Compound & System & Method & Remark & E$_{seg}$ at the most stable site vs. the same site type in bulk Al$_{3}$Sc (negative if bound) [eV] \\
\hline
interstitial carbon in the Σ5 (310)[001] symmetrical tilt boundary of L1_2-ordered Al$_{3}$Sc & 0.95 solute atoms per nm² & r²SCAN & not checked against measurements & -0.86 \\